formula; system; theory; remark; result
amorphous SiO2 with 4.1 OH per nm²; "reaction (O)2AlCl* + H2O → (O)2Al(OH)* + HCl (co-reactant's ligand exchange; following O-H* + AlCl3 → O-AlCl2* + HCl and then O-H* + O-AlCl2* → (O)2AlCl* + HCl; the grafted Al is bonded to two O and one OH of the surface), 1.45 nm² cell"; rev-vdW-DF2//r2SCAN+rVV10; "not checked against measurements; one patch of a glass that a learned potential made"; "reaction energy with reactants and products at infinite separation 0.46 eV; final-state energy with the by-product desorbed, referenced to the isolated reactants (best site found) 0.22 eV; reaction energy from isolated reactants to adsorbed products (before desorption) 0.23 eV; energy cost of releasing the product molecule from the surface into the gas phase 0.23 eV"
clean β-Mo2N(001); "etch step *NH + HCl(g) → Cl (on 2 Mo) + *NH-H (HCl splitting its H-Cl bond; once the site has reacted with 1 HCl), 1.44 nm² cell"; RPBE//r2SCAN+rVV10; "not checked against measurements; its electronic state is in doubt; r2SCAN+rVV10's magnetism here may be an artefact; the surface is metastable, as it has a lower form"; energy of the product relative to the separated reactants -0.64 eV
LiF(100) surface; ligand transfer F* + PCl3 → Cl* + PFCl2, which hands Cl to a top Li atom (originally bonded to 5 F), 1.18 nm² cell; ωB97M-V//r2SCAN+rVV10; "not checked against measurements; the product has a lower form"; ΔE (separated reactants → separated products) 1.57 eV
hydroxylated anatase TiO2(001) (4.7 terminal OH nm⁻²); "reaction O-H* + O-Ti(C5H5)(NMe2)2* → (O)2Ti(C5H5)(NMe2)* + HNMe2 (later ligand exchange; following O-H* + TiCp(NMe2)3 → O-Ti(C5H5)(NMe2)2* + HNMe2; the grafted Ti is bonded to one O of the surface), 1.28 nm² cell"; RPBE//r2SCAN+rVV10; not checked against measurements; "reaction energy with products at infinite separation -0.64 eV; ΔEr at the best site identified, products at infinite separation -0.86 eV; ΔEr to the adsorbed product state, prior to desorption 0.32 eV; E_des (product) -0.96 eV"